formula, theory, distance to the nearest Ta atom (at its lowest site) [Å], height above the clean surface's outermost atom (at its lowest site) [Å], Bader charge (at its lowest site) [e], magnitude of its Hirshfeld spin moment (at its lowest site) [μB]
isolated Cu adatom on strained Ta(110) (in-plane ε_xx = ε_yy = −3%), r2SCAN+rVV10, 2.56, 1.93, -0.42, 0.00